Crystal	Symmetry	Theory	VB1–VB2 splitting [eV]
Na2Ba4Mo2O11	Amm2, orthorhombic	r²SCAN	0.00